Q: What does r²SCAN+U give for monoclinic Fe4O5F3 (space group Pc, No. 7)?
A: The mean electron effective mass is 12.00 electron masses.

Task: estimate the r²SCAN+rVV10 result for orthorhombic LiBiNpS4 (lithium bismuth neptunium sulfide) (space group Imma, No. 74).
Answer: mean electron effective mass 9.70 electron masses

Q: What does r²SCAN+rVV10 give for rhombohedral Na2TlAgCl6 (sodium thallium silver chloride) (space group R3, No. 146)?
A: The mean electron effective mass is 0.64 electron masses.

Q: What does HSE06 + spin-orbit coupling give for CuIn3As2Se2 (space group P-4m2)?
A: The mean electron effective mass is 0.05 electron masses.

Task: estimate the r2SCAN result for Y2O2Te (space group Fddd).
Answer: mean electron effective mass 0.77 electron masses

Task: estimate the r2SCAN result for orthorhombic RbGaO2 (rubidium gallium oxide) (space group Pbca, No. 61).
Answer: mean electron effective mass 0.37 electron masses

Task: estimate the r2SCAN result for ZrAuGa (space group F-43m).
Answer: mean electron effective mass 0.48 electron masses

Task: estimate the r²SCAN+rVV10 result for triclinic C12H8Ag3N3O7 (space group P-1, No. 2).
Answer: mean electron effective mass 4.20 electron masses